| compound | system | theory | remark | result |
|---|---|---|---|---|
| reaction Ru(dmbd)(CO)3* → Ru(CO)3* + dmbd* on Ru(0001) precovered with 5.0 O per nm² | 1.59 nm² cell, dmbd: 2,3-dimethylbutadiene | rev-vdW-DF2 | this method missed its lab check on clean surfaces' barriers; the layer rearranges into a higher form than its reference, and a lower one may exist; a lower path may have been missed; only an estimate, as no saddle converged; further bonds break past the saddle | activation energy from the adsorbed reactant 2.18 eV; transition-state energy relative to the gas-phase reactant -0.83 eV |
| the reaction Rh(CH2CHCHCH2)(Cp)* → Rh(cyclo[CCHCHCHCH])(CH2CHCHCH2)* + H* on Rh(111) | - | optB88-vdW//rev-vdW-DF2 | the same calculation in rev-vdW-DF2 missed its lab check | activation energy from the adsorbed reactant 0.58 eV; transition-state energy relative to the gas-phase reactant -2.22 eV |
| decomposition of surface-bound CH2C(CH)OH to surface-bound CH2C(CH)O and hydrogen adatom on Pt(111) | - | optB88-vdW//rev-vdW-DF2 | the same calculation in rev-vdW-DF2 missed its lab check | activation energy from the adsorbed reactant 0.84 eV |
| HCOOH* → HCO* + OH* on Mo(110) | - | r²SCAN+rVV10//rev-vdW-DF2 | the same calculation in rev-vdW-DF2 missed its lab check | activation energy from the adsorbed reactant 0.28 eV; transition-state energy relative to the gas-phase reactant -1.65 eV |
| H loss from cyclo[CH2CH2CH2CH2CH2CH2]* to the surface, giving cyclo[CH2CH2CH2CH2CH2CH]* + H*, on W(110) | - | rev-vdW-DF2 | this method missed its lab check | activation energy from the adsorbed reactant 0.66 eV; transition-state energy relative to the gas-phase reactant 0.02 eV |
| splitting of adsorbed CH4 into adsorbed CH3 and one hydrogen adatom on the silicon-terminated (10-11) plane of hexagonal MoSi2 | - | r²SCAN+rVV10//rev-vdW-DF2 | the same calculation in rev-vdW-DF2 missed its lab check | activation energy from the adsorbed reactant 1.47 eV; transition-state energy relative to the gas-phase reactant 1.31 eV |
| CH3N(CH2)CHCHN(CH2)CH2* -> CH3N(CH)CHCHN(CH2)CH2* + H* on δ-Ni2Si(100) with Ni termination, in the b < a < c setting | - | RPBE//rev-vdW-DF2 | - | activation energy from the adsorbed reactant 1.02 eV |
| reaction Ti(N(CH3)2)2(NH3)Cl* → Ti(N(CH3)2)2(HCl)(NH2)* on N/Ti-terminated TiN(100) | - | rev-vdW-DF2 | this method missed its lab check | activation energy from the adsorbed reactant 1.64 eV |
| SiCl2F2* → SiCl2F* + F* on the Si-terminated Mo3Si(110) surface | - | optB88-vdW//rev-vdW-DF2 | the same calculation in rev-vdW-DF2 missed its lab check; DFT didn't follow the whole path | activation energy from the adsorbed reactant 0.36 eV; transition-state energy relative to the gas-phase reactant -0.08 eV |
| the reaction CCHCHCCCHO* → CCHCHCCCO* + H* on Ir(211) | - | optB88-vdW//rev-vdW-DF2 | the same calculation in rev-vdW-DF2 missed its lab check | activation energy from the adsorbed reactant 0.81 eV |
| reaction Cu(CH3CH(CH2)CH3)* → Cu* + CH3CH(CH2)CH3* on Al-terminated θ-CuAl2(001) | - | r²SCAN+rVV10//rev-vdW-DF2 | the same calculation in rev-vdW-DF2 missed its lab check | activation energy from the adsorbed reactant 0.58 eV |
| CO* dissociation to C* and O* on the Al/Rh termination of RhAl(110) | - | r²SCAN+rVV10//rev-vdW-DF2 | the same calculation in rev-vdW-DF2 missed its lab check | activation energy from the adsorbed reactant 2.88 eV; transition-state energy relative to the gas-phase reactant 0.81 eV |
| scission of surface-bound SiF2CH3 into surface-bound CH3 and SiF2 on the Co/Si termination of CoSi(100) | - | r²SCAN+rVV10//rev-vdW-DF2 | the same calculation in rev-vdW-DF2 missed its lab check; the slab's lower magnetic state isn't used | activation energy from the adsorbed reactant 0.70 eV |
| the reaction CCHCHCCHC* → CHCCHCHC* + C* on Si-terminated C49-TiSi2(021) (axes a < c < b) | - | r²SCAN+rVV10//rev-vdW-DF2 | the same calculation in rev-vdW-DF2 missed its lab check | activation energy from the adsorbed reactant 1.66 eV |
| AlCl3F(ads) → AlCl3(ads) + F(ads) on Al-terminated γ-TiAl(110) | - | rev-vdW-DF2 | this method missed its lab check | activation energy from the adsorbed reactant 0.30 eV |
| CH3CH(CH2)NC(CH3)NC(CH2)CH3* → CH3C(CH2)NC(CH3)N* + CH3CHCH2* on Cu(111) | - | RPBE//rev-vdW-DF2 | - | activation energy from the adsorbed reactant 1.28 eV |
| MoNBr3* → MoNBr2* + Br* on the Mo/N-terminated β-Mo2N(001) surface | - | r²SCAN+rVV10//rev-vdW-DF2 | the same calculation in rev-vdW-DF2 missed its lab check; the barrier may be far too high, as the path may not begin at the reactant's lowest pose | activation energy from the adsorbed reactant 0.38 eV |
| the reaction TiBr* → Ti* + Br* on Al-terminated Al3Ti(110) | - | RPBE//rev-vdW-DF2 | the program warned about an electronic state; the saddle has no imaginary mode on a rigid slab | activation energy from the adsorbed reactant 1.31 eV |
| the reaction cyclo[CH2CH2CH2CH2CH]* → cyclo[CH2CH2CH2CHCH]* + H* on Si-terminated IrSi(011) (axes b < a < c) | - | rev-vdW-DF2 | this method missed its lab check | activation energy from the adsorbed reactant 0.97 eV |
| decomposition of surface-bound SiHCl to surface-bound SiH and chlorine adatom on Co(0001) | - | r²SCAN+rVV10//rev-vdW-DF2 | the same calculation in rev-vdW-DF2 missed its lab check | activation energy from the adsorbed reactant 0.03 eV |
| HN(CH3)2* → N(CH3)2* + H* on the Al-terminated RuAl(100) surface | - | rev-vdW-DF2 | this method missed its lab check | activation energy from the adsorbed reactant 0.97 eV; transition-state energy relative to the gas-phase reactant -0.17 eV |
| the reaction cyclo[CH(CH2CH3)CH2CH2CH2CH2]* → cyclo[C(CH2CH3)CH2CH2CH2CH2]* + H* on Ni(111) | - | r²SCAN+rVV10//rev-vdW-DF2 | the same calculation in rev-vdW-DF2 missed its lab check | activation energy from the adsorbed reactant 1.11 eV; transition-state energy relative to the gas-phase reactant 0.22 eV |
| the reaction Al(N(CH3)2)3Cl* → Al(N(CH3)2)2Cl* + N(CH3)2* on Al-terminated Al3Ta(110) | - | RPBE//rev-vdW-DF2 | the barrier may be too low, as DFT didn't follow the whole path | activation energy from the adsorbed reactant 0.29 eV |
| reaction SiF2I2(a) → SiF2I(a) + I(a) on RhSi(011) in the MnP structure with Si termination (axes b < a < c) | - | r²SCAN+rVV10//rev-vdW-DF2 | the same calculation in rev-vdW-DF2 missed its lab check | activation energy from the adsorbed reactant 0.29 eV; transition-state energy relative to the gas-phase reactant -0.44 eV |
| reaction Ni(CH3CH(CH2)CH3)(tmeda)Cl* → Ni(CH3C(CH2)CH3)(tmeda)Cl* + H* on Al/Ni-terminated NiAl(110) | tmeda: tetramethylethylenediamine | optB88-vdW//rev-vdW-DF2 | the same calculation in rev-vdW-DF2 missed its lab check | activation energy from the adsorbed reactant 1.35 eV |
| the reaction SiF4* → SiF3* + F* on Si-terminated CoSi2(111) | - | optB88-vdW//rev-vdW-DF2 | the same calculation in rev-vdW-DF2 missed its lab check | activation energy from the adsorbed reactant 1.07 eV; transition-state energy relative to the gas-phase reactant 0.79 eV |
| the reaction SiOCH3* → CH3O* + Si* on Si-terminated NbSi2(10-12) | - | optB88-vdW//rev-vdW-DF2 | the same calculation in rev-vdW-DF2 missed its lab check | activation energy from the adsorbed reactant 0.86 eV |
| decomposition of adsorbed SiI2OCH(CH2N(CH3)2)(CH3) to adsorbed dmap and SiI2 on silicon-terminated NiSi2(111) | dmap: 1-dimethylamino-2-propoxide | rev-vdW-DF2 | this method missed its lab check; the saddle has no imaginary mode on a rigid slab; a reactant or product has no intact minimum | activation energy from the adsorbed reactant 0.68 eV |
| scission of surface-bound Sc(C2H4)I2 into surface-bound ScI2 and C2H4 on the Al/Sc termination of Al3Sc(111) | - | r²SCAN+rVV10//rev-vdW-DF2 | the same calculation in rev-vdW-DF2 missed its lab check | activation energy from the adsorbed reactant 0.58 eV |
| CH3OH* → CH2OH* + H* on the Si-terminated Mo5Si3(110) surface | - | RPBE//rev-vdW-DF2 | - | activation energy from the adsorbed reactant 1.07 eV; transition-state energy relative to the gas-phase reactant 1.13 eV |